Calculated properties

bare AlN(10-10), ordered monolayer of the phosphonic acid C11H25O4P (R-PO(OH)2 → RPO3H* + H*, R = 11-hydroxyundecyl, H* on a surface anion), 2.59 molecules per nm², 2 per cell by optB88-vdW on rev-vdW-DF2 geometries (remark: this kind of calculation missed its lab check; such changes were mostly too negative; protons moved, so the layer isn't quite the equation's product) → change in work function on coating (the step in the vacuum level, with no band bending) 0.66 eV
aqueous cleavage of the Si-Si bond of SiH2-SiH2 in the ring SiH2(SiH2)5 (a cluster model of amorphous silicon) by HF, microsolvated by 3 extra waters, 1 mol/L etchant, associative route by PBE0-D3(BJ)/SMD//B3LYP-D4 (remark: this method missed its lab check) → Gibbs energy barrier at 25 °C (largest rise from the reactants or any minimum reached first) 106.2 kJ/mol, log10 of the Eyring rate per bond in s⁻¹ (25 °C, 1 mol/L of etchant) -5.8
baddeleyite (ZrO2), defect pair of zirconium-site titanium and zirconium-site calcium (Ti_Zr–Ca_Zr), charge -1, spin 1/2, about C1 symmetry, nucleus: Ca with 7 O at 2.20 to 2.56 Å, part of the defect, 4.54 Å from the atom with the most spin by r2SCAN on HSE06 geometries (remark: this charge is never the stable one; the isotropic part lacks core polarization) → isotropic ⁴³Ca hyperfine coupling a -3.55 MHz, axial ⁴³Ca hyperfine coupling b (A∥ = a + 2b) -0.83 MHz
Si(100)-(2×1) bearing one H and one OH per dimer, with the OH groups lined up along one side of the row, etch step (*Si)2(*SiH)Si(OH) + HF(g) + HF(g) → (*Si)2SiF(OH) + *SiH2 + HF(g) (HF breaking the Si-Si dimer bond, with a second HF as the proton's relay), cell area 1.18 nm² by ωB97M-V//r2SCAN+rVV10 with a CCSD(T) cluster correction (remark: not checked against measurements; the surface is metastable, as it has a lower form) → co-adsorption energy of both molecules before reaction (negative if bound) -1.28 eV, reaction energy (from the separated reactants to the separated products) -1.45 eV, reaction energy (from the separated reactants to the adsorbed products, before desorption) -1.90 eV, desorption energy of the gaseous product 0.45 eV
Br/Mo(110) at a coverage of 10.7 atoms/nm², recoil ejection of Br from the surface, primary knock-on atom Br in the topmost position, 1 Br–Mo bond to the slab, directed along the normal toward vacuum, 0.84 nm² cell, 0 K by r2SCAN molecular dynamics (remark: this method missed its lab check on differences between elements' cohesive energies; the fragment may still share charge with the slab where its flight was stopped; from the kinematics of one elastic head-on hit from behind, so not a sputtering threshold) → minimum He ion energy to give the threshold recoil 13.2 eV, minimum Ne ion energy to give the threshold recoil 3.73 eV, minimum Ar ion energy to give the threshold recoil 2.70 eV, minimum Kr ion energy to give the threshold recoil 2.40 eV, minimum Xe ion energy to give the threshold recoil 2.55 eV, minimum electron energy to give the threshold recoil 81.1 keV
HCHO* → HCO* + H* step on the (111) facet of Ir precovered with 1.9 hfac per nm², 1.61 nm² cell, hfac: hexafluoroacetylacetonate by RPBE//rev-vdW-DF2 (remark: any barrier to entering the layer is left out; the saddle is mainly another motion than the bond's breaking) → energy of the transition state relative to the gas-phase reactant 0.54 eV
F⁻-mediated splitting of Ge(OH)3-OGe(OH)3 (GeO2 model cluster) at its Ge–O bond under aqueous conditions, microsolvated by 2 extra waters, 1 mol/L etchant, associative route by ωB97M-V/C-PCM//B3LYP-D4 (remark: this method missed its lab check) → Gibbs energy barrier at 25 °C (largest rise from the reactants or any minimum reached first) 58.2 kJ/mol, log10 of the Eyring rate per bond in s⁻¹ (25 °C, 1 mol/L of etchant) 2.6
β-Ga2O3 (space group C2/m), defect pair of a lithium interstitial and gallium-site zinc (Li_i–Zn_Ga), charge +2, spin 1, on the Ga site with 4 O at a mean 1.84 Å, about Cs symmetry, nucleus: O with 3 Ga at 1.86 to 1.99 Å, 2.43 Å from the atom with the most spin, mean of 2 alike by r2SCAN on HSE06 geometries (remark: in a test radical the isotropic part was over 25% off the all-electron value) → isotropic ¹⁷O hyperfine coupling a -25.6 MHz, axial ¹⁷O hyperfine coupling b (A∥ = a + 2b) -17.3 MHz
4H-SiC (space group P63mc), S on C's site next to a vacancy of Si, 4H polytype, charge +1, spin 3/2, on the hexagonal site of Si and the quasi-cubic site of C, about Cs symmetry, nucleus: C with 3 Si at 1.84 to 1.85 Å, with the most spin, mean of 3 alike by PBEsol on HSE06 geometries (remark: a state with opposed spins is lower; the ground state is unsure) → isotropic ¹³C hyperfine coupling a 27.0 MHz, axial ¹³C hyperfine coupling b (A∥ = a + 2b) 18.7 MHz, net spin on the atom (in its Voronoi cell) 0.661 electrons
InAs (F-43m) with Hg on 6.25% of the In sites (1.1×10²¹ cm⁻³), periodic array of neutral dopants, at the undoped r2SCAN+rVV10 lattice, no spin-orbit coupling by HSE06 on r2SCAN geometries (remark: this method missed its lab check) → rise of the absorption edge 0.447 eV, optical effective mass of the holes 0.466 m_e, unscreened plasma energy 1.81 eV
cubic BAs (space group F-43m), arsenic vacancy (V_As), total magnetization (μB): 1 for q = 0, 0 for q = -1 by DD-r2SCAN (remark: the same atoms are lower as another defect; the spin is unsure; may be a broken-symmetry spin state; such values missed their lab check) → vertical emission energy if radiative (electron capture at charge 0) 0.87 eV, vertical photoionization energy (electron release from charge -1) 0.99 eV, vertical emission energy if radiative (hole capture at charge -1) 0.89 eV, vertical photoionization energy (hole release from charge 0) 1.01 eV
Br substituting for one Mo atom at a depth of 4.6 Å in Si-terminated hexagonal MoSi2(10-11), Br displaced from the lattice site after relaxation by RPBE on rescaled rev-vdW-DF2 geometries (remark: the same calculation in rev-vdW-DF2 missed its lab check on pure metals; a host atom moved far off its site) → substitution energy (Br taken from gaseous HBr minus ½ H2, Mo returned to solid Mo) 6.59 eV
Nb-substituted Ti5Si3(0001) (one Si replaced in the terminating Si/Ti plane) by r2SCAN+rVV10 on rescaled rev-vdW-DF2 geometries (remark: the same calculation in rev-vdW-DF2 missed its lab check on pure metals; the slab may have a lower magnetic state) → substitution energy (Nb taken from solid Nb, Si returned to solid Si) 2.97 eV, segregation energy (from the like site 5.1 Å deep, negative if this site is favored) -0.60 eV
α-cristobalite SiO2(101) surface with 4.9 single silanol groups per nm², band of the Si-O stretch of O bonded to La and Si (the higher in wavenumber of 2 such; one mode per cell) at the reacting site before the step La-O-H* + HfCl4 → La-O-HfCl3* + HCl (earlier: LaCp3 binds at O-H and loses Cp as CpH, then H2O replaces the grafted group's Cp with OH, releasing CpH (twice)), simulation cell of 1.6 nm² by rev-vdW-DF2 (remark: other bonds also changed, which the equation doesn't show) → mean length of the stretching bonds 1.590 Å
the gas-phase protolysis Ga(C2H5)2I + HI → Ga(C2H5)I2 + C2H6 by PW6B95-D3(BJ)//ωB97X-D3(BJ) → reaction enthalpy at 298 K -147.1 kJ/mol
Cu2Al3 (space group P-3m1), free-standing 1 nm thick (0001) film, 10 atomic layers, both faces Al-terminated and cut 0.95 Å above the next Cu layer by PBEsol on rescaled r2SCAN geometries → density of states at the Fermi level 0.487 states/(eV atom)
Mg,Ta co-doped antipolar orthorhombic Pbca Hf0.5Zr0.5O2 with 6.25% Mg and 12.5% Ta on the cation sites, 0 GPa, Hf13Zr13Ta4Mg2O64 quasirandom supercell, single configuration by GGA-PBEsol (remark: not checked against measurements) → shortest edge of the pseudocubic cell 4.983 Å, middle edge of the pseudocubic cell 5.040 Å, longest edge of the pseudocubic cell 5.210 Å
NiSi (space group Pnma), fluorine atoms randomly occupying silicon lattice sites, 3.1 defects per 100 lattice sites, i.e. 6% of the Si sublattice by r2SCAN on PBEsol geometries (remark: a cell changed shape, which a film might not allow) → density of states at the Fermi level 0.27 states/(eV atom)
reaction Ru(C2H5)Cp(CO)2* → Ru(CH3CH)Cp(CO)2* + H* on Ru(0001) precovered with 5.0 O per nm², A = 1.59 nm² by harmonic transition-state theory on rev-vdW-DF2 (remark: this method missed its lab check on clean surfaces' barriers; may be too fast, as any rise to the separated fragments isn't counted) → log10 of the forward rate constant in s⁻¹ (200 °C) 8.7, log10 of the forward rate constant in s⁻¹ (300 °C) 9.4, log10 of the forward rate constant in s⁻¹ (400 °C) 9.8
adsorbate-free wurtzite-structure ZnO(10-10), ordered monolayer of the phosphonic acid C11H26NO3P (R-PO(OH)2 → RPO3H* + H*, R = 11-aminoundecyl, H* on a surface anion) by rev-vdW-DF2 (remark: not checked against measurements; a small difference, which magnifies errors; at one density or more, protons moved, so the layer isn't quite the equation's product) → reaction energy per added molecule (on going from 2.39 to 2.98 per nm², negative if favourable) -4.2 eV
luzonite Ga3AlAs4 (space group P-43m), F on As's site, an ordered alloy by DD-RSH-CAM → transition level above valence band (+2/0) 0.67 eV, transition level below conduction band (+2/0) 1.22 eV, transition level above valence band (0/-2) 1.49 eV, transition level below conduction band (0/-2) 0.40 eV
a 4-atom Re cluster on Ag(111), unreacted with the surface by r2SCAN+rVV10 (remark: this method missed its lab check) → energy of the heaped or upright form less the flat-lying form 0.93 eV
perovskite KNbO3, (111) film at -2% biaxial strain, space group R3m, pseudocubic axes a ≤ b ≤ c, single domain at 0 K and fixed strain by LDA (remark: the same calculation in r2SCAN+rVV10 missed its lab check; seems to include a switch that may be irreversible; the cell is polar, so this may be a frozen ferroelectric's response) → permittivity between fields of ±1 MV/cm (normal to the film) 380, polarization induced by 1 MV/cm (normal to the film, in the stiffer sense) 5.34 μC/cm², energy density stored at 1 MV/cm (normal to the film, in the stiffer sense) 2.51 J/cm³
fcc Cu Σ5(310)[001] symmetric tilt grain boundary with substitutional Ti, coverage of 1 Ti per 0.20 nm² of grain boundary, strained in tension perpendicular to the boundary at 0 K without Poisson contraction, 40-site bicrystal supercell with a smallest lateral dimension of 3.6 Å and boundaries separated by 12 Å by r²SCAN → largest atomic magnetic moment (at the highest normal stress) 0.9 μB